Formula & Space group & Functional & Remark & Result \\
\hline
BaCo2Al3 & Cmcm & r²SCAN & - & ħω_p 1.88 eV; square root of the mean-square Fermi velocity 2.12 ×10⁵ m/s; λ × ρ0 31.1 ×10⁻¹⁶ Ω m²; lowest free-carrier plasma energy 1.72 eV; ħω_p (max) 2.02 eV; resistivity × MFP along the best axis 27.6 ×10⁻¹⁶ Ω m² \\
Hf₆Fe₅Zn & Immm & r²SCAN & - & volume 15.9 Å3/atom \\
LiGd(CO₃)₂ & C2/c & r²SCAN & - & average Bader volume per Li atom 3.0 Å3; average Bader volume per Gd atom 14.0 Å3; average Bader volume per C atom 3.0 Å3; average Bader volume per O atom 13.6 Å3 \\
CaCoZn₂Ga & P4/mmm & r²SCAN & - & electronic density of states at the Fermi level N(EF) 0.35 per eV per atom \\
Ba6Nd2Ti4O17 & P63/mmc & r²SCAN & - & splitting of the top two valence bands 0.00 eV \\
Ca₂IrPd₃Si₄ & P4̄m2 & r²SCAN & - & CIELAB lightness 82; redness (a*) -4; b* value 10; CIELAB chroma C* 11 \\
Y₂Ni₂Ga₇Ge & I4mm & r²SCAN & - & absorption cross section per particle volume (C_abs/V) for a small sphere immersed in water, 400 to 700 nm 12 μm²/μm³; absorption cross section per particle volume (C_abs/V) for a small sphere immersed in water, 700 to 1350 nm 4.6 μm²/μm³ \\
LiRaGaF₆ & P312 & r²SCAN & - & E_f -3.40 eV/atom \\
LiAlSi4O10 & P2/c & r²SCAN & - & average Bader volume per Li atom 3.0 Å3; average Bader volume per Al atom 3.5 Å3; average Bader volume per Si atom 2.7 Å3; average Bader volume per O atom 19.0 Å3 \\
C15 CaPt2 & Fd-3m & r²SCAN & - & partial DOS of Ca 3d states at EF per eV and Ca atom 0.26; partial DOS of Pt 5d states at EF per eV and Pt atom 0.59 \\
Cs₂NdTbS₄ & P3̄m1 & r2SCAN+rVV10 & - & E_f -2.15 eV/atom \\
SrNi₂Ir & Pmmn & r²SCAN & - & Sr-site Vzz -10.6 ×10²¹ V/m²; ηQ(Sr) 0.10; Sr quadrupolar coupling magnitude 78.5 MHz; maximum strontium nuclear quadrupole resonance (NQR) frequency 13.1 MHz; Ni-site Vzz -5.24 ×10²¹ V/m²; ηQ(Ni) 0.57 \\
NaPbVO5 & C2/c & r²SCAN & - & mean Bader charge on sodium atoms 0.91 e; mean Bader charge on lead atoms 2.23 e; mean Bader charge on vanadium atoms 2.27 e; mean Bader charge on oxygen atoms -1.08 e \\
Ba₃Zn₃Ge₂ & Cmcm & r²SCAN & - & ħω_p 1.76 eV; square root of the mean-square Fermi velocity 2.69 ×10⁵ m/s; λ × ρ0 46.2 ×10⁻¹⁶ Ω m²; lowest free-carrier plasma energy 1.30 eV; ħω_p (max) 2.09 eV; resistivity × MFP along the best axis 33.3 ×10⁻¹⁶ Ω m² \\
YHfZn₁₇ & R3m & r²SCAN & metallic, and in good metals electrons carry most of the heat & bulk-to-shear modulus ratio 1.57; speed of longitudinal sound waves 4.88 km s⁻¹; transverse sound velocity 2.86 km s⁻¹; average sound velocity 3.17 km s⁻¹; T_Debye 383 K; minimum lattice thermal conductivity κ_min 0.97 W/m·K \\
Gd₂Cu₂O₂SeS & P4mm & r²SCAN & - & electron occupation of the 2p subshell per oxygen atom 4.8; oxygen 2p band centre (filled states only, valence band top at zero) -3.92 eV; electron occupation of the 4p subshell per selenium atom 4.9; selenium 4p band centre (filled states only, valence band top at zero) -3.43 eV; electron occupation of the 3p subshell per sulfur atom 4.9; sulfur 3p band centre (filled states only, valence band top at zero) -4.14 eV \\